Task: estimate the GGA-PBEsol result for orthorhombic TaRhTe₄ in Pmn2₁ (r²SCAN geometry, a < b < c setting) (remark: without dispersion, so weakly bound layers or chains may lie too far apart).
Answer: vF (Fermi-surface average) 2.67 ×10⁵ m/s

Q: What does RPBE//rev-vdW-DF2 give for the elementary step Si₂Cl₆* + * → SiCl₂SiCl₃* + Cl* on C54-TiSi₂(111) with Si termination (remark: the reactant is unbound in this method, so this means little)?
A: The forward barrier Ea,fwd, referenced to the adsorbed reactant is 0.89 eV.

Q: What does PBEsol (partly with r²SCAN force constants) + T-matrix and Boltzmann transport give for an iodine dopant on a carbon site (I_C) in 4H-SiC (4H polytype, C(h) site, q = +3, no phonon-carrier scattering, directionally averaged) (remark: the same calculation in r2SCAN missed its lab check on dopants that give free carriers; the defect's scattering is probably a little low; from a small supercell, whose images affect the defect strongly)?
A: The phononic thermal conductivity at 300 K with 1 × 10¹⁷ defects per cubic centimeter is 418 W m⁻¹ K⁻¹, the κL at 300 K with 1 × 10¹⁸ defects/cm³ is 381 W m⁻¹ K⁻¹, the kL (300 K, defect conc. 1e19 cm⁻³) is 282 W m⁻¹ K⁻¹ and the κ_latt(300 K) at a defect concentration of 1×10²⁰ cm⁻³ is 130 W m⁻¹ K⁻¹.

Q: What does rev-vdW-DF2 give for Me-amd adsorbed on Al/Ni-terminated NiAl(110) precovered with 4.3 CN per nm² (0.94 nm² cell, Me-amd: N,N'-dimethylacetamidinate) (remark: the layer rearranges into a higher form than its reference, and a lower one may exist; the search may have missed a lower arrangement of the layer)?
A: The net Bader charge of the adsorbate is -0.81 e, the adsorption-induced work function change is -0.78 eV and the highest unscaled harmonic adsorbate frequency ω_max is 3070 cm^-1.

Q: What does RPBE give for C interstitial at the asymmetric 70° (10 -6 -4 1)/(8 -6 -2 -9) grain boundary in hcp Ru (site 29 of 94, sorted from most to least stable with an ML potential, 0.99 solute atoms nm⁻²) (remark: not checked against measurements)?
A: The impurity segregation energy from the most stable site in the ruthenium bulk (negative if the impurity is bound) is -0.82 eV.

Q: What does PBEsol ΔSCF on r²SCAN geometries give for P on Ge's site next to interstitial O in zinc-blende SiGe in F-43m (an ordered alloy, charge -1, atom: P with 4 Si at 2.28 to 2.39 Å and 1 O at 2.59 Å, part of the defect) (remark: such values missed their lab check, which had only other elements; one k-point can split like atoms by about 0.3 eV; less sure, as charge may have moved towards the hole)?
A: The P 2p core-level binding energy shift relative to substitutional P on the Ge site in charge state +1 is -1.19 eV.

Q: What does r²SCAN with HSE06 band edges give for a titanium dopant on a silicon site (Ti_Si) in zircon-type HfSiO₄ (remark: this method missed its lab check on levels)?
A: The ZPL for capture of a valence-band hole (initial charge state -1) is 5.73 eV, the relaxation energy for hole capture in charge state -1 is 0.96 eV, the mean phonon energy ħω for hole capture at q = -1 is 91 meV, the lower limit of the Huang-Rhys parameter for hole capture at q = -1 is 10.5, the classical barrier for nonradiative hole capture in charge state -1 is 5.92 eV and the emission FWHM at 300 K for hole capture in charge state -1 is 0.72 eV.

Task: estimate the r²SCAN+rVV10 result for the reaction MoCl5 → MoCl4* + Cl* at a full inhibitor layer of butylphosphonic acid (bound by BuPO3H2 → PC4H10O3* + ½ H2; 5.6 per nm²) on clean TiN(100) (1.78 nm² periodic slab model) (remark: not checked against measurements; a surface atom is drawn up, over an unknown barrier; from a constrained structure, not a true saddle; the adsorbed precursor is ionized, so this holds only at about one per cell).
Answer: activation barrier relative to the adsorbed state 5.55 eV

Q: What does HISS give for the complex formed by a hydrogen interstitial defect and interstitial oxygen (Hᵢ–Oᵢ) in α-quartz SiO₂ (M_tot = 1 μ_B at q = 0, M_tot = 0 μ_B at q = -1, metastable state at q = -1) (remark: such barriers missed their lab check, and real ones can be far lower)?
A: The classical e⁻ capture barrier (CCD curve crossing, q_initial = 0) is 1.10 eV, the Eb (Marcus), electron capture, q = 0 is 0.81 eV and the ΔEb for h⁺ capture (Marcus), initial charge state -1 is 0.13 eV.

Q: What does LAK on r²SCAN geometries give for niobium-doped R3m InGaZnO₄ with a dopant concentration of 3.1×10²¹ cm⁻³ (25% of the zinc sites) (crystalline, separate Ga and Zn layers, periodic dopants (q = 0), undoped r2SCAN cell, w/o SOC) (remark: not checked against measurements)?
A: The height of the Fermi level above the conduction band bottom is 1.898 eV.

Q: What does rev-vdW-DF2 give for the (101) surface of Ni2Si in Pnma (outer planes as cut: Si/Ni/Ni/Ni at depths of 0.0/0.2/0.3/0.7 Å, axes: 5.0 × 3.7 × 7.0 Å) (remark: not checked against measurements)?
A: The surface energy γ (at mid-range chemical potentials) is 2.12 J/m², the surface energy γ (Si-poor limit) is 2.23 J/m² and the surface energy γ (Si-rich limit) is 2.02 J/m².

Task: estimate the GGA-PBEsol result for TaRhP in Pnma (r2SCAN structure, axes b < a < c).
Answer: areal ballistic conductance for transport normal to the (111) plane 0.488 ×10¹⁵ S/m²

Task: estimate the r²SCAN + Boltzmann transport with a constant mean free path result for fluorite-type ZrH₂ (r2SCAN-relaxed structure) (remark: this method missed its lab check; the lattice has imaginary phonons at 295 K in one or more functionals).
Answer: Hall carrier density at 295 K from the absolute value of the average Hall coefficient 4.37 ×10²² cm⁻³ and Hall mobility μH at 295 K per nanometer of mean free path 1.06 cm²/(V s)

Task: estimate the transition-state theory on r²SCAN+rVV10 (no better than guessing on published processes) result for the initial uptake of tricarbonyl(trimethylenemethane)ruthenium after the inhibitor thiophene (100 Pa; a full layer wherever it stays) on pristine Ru(0001) against a methylated amorphous SiO₂ model of SiOCH bearing 2.8 Si-CH₃ and 1.4 OH groups per nm² (P_prec = 10 Pa) (remark: this method missed its lab check on sticking probabilities; first steps on ideal surfaces, not a film's selectivity; one patch of a glass that a learned potential made; the limits are for a further step that takes 1 s or no time; the slab may have a lower form; this approach missed its lab check on selectivity; uptake on Ru(0001) may be too high; uptake on SiOCH may be too low).
Answer: lower limit of log10 r_uptake(Ru(0001)) − log10 r_uptake(SiOCH) at 250 °C 6.9, lower limit of log10 r_uptake(Ru(0001)) − log10 r_uptake(SiOCH) at 350 °C 4.1, orders of magnitude by which uptake on Ru(0001) is faster than on SiOCH at 250 °C, upper limit 8.3 and orders of magnitude by which uptake on Ru(0001) is faster than on SiOCH at 350 °C, upper limit 9.1

Task: estimate the harmonic transition-state theory on rev-vdW-DF2 result for the reaction SiCl2N(C(CH3)(NCH3))(CH3)* → Me-amd* + SiCl2* on Ni/Si-terminated NiSi(010) (axes b < a < c) (Me-amd: N,N'-dimethylacetamidinate) (remark: this method missed its lab check on barriers).
Answer: decadic logarithm of the forward rate coefficient in s⁻¹ at 200 °C 9.2, decadic logarithm of the forward rate coefficient in s⁻¹ at 300 °C 9.9, decadic logarithm of the forward rate coefficient in s⁻¹ at 400 °C 10.5 and log10 of the reverse rate constant in s⁻¹ at 300 °C, per site at unit coverages 3.9

Task: estimate the ωB97X-D3(BJ) result for the gas-phase reaction Al(CH3CH(CH3)O)(CH3)2 + Si(OH)3(Si(OH)3) → Al(Si(OH)3)(CH3)2 + Si(OH)3(OCH(CH3)2) (second reactant: a molecular model of an oxygen vacancy, which is an Si-Si bond; surface modeled: silica) (remark: another of the model's groups binds in the highest saddle, which may lie too low).
Answer: TS entropy at 298 K and 1 bar relative to separated reactants (singlet pathway, step 1 of 2) -249.6 J/(mol K) and change in zero-point energy from the free reactants to the transition state of step 1 of 2 on the singlet surface 12.2 kJ/mol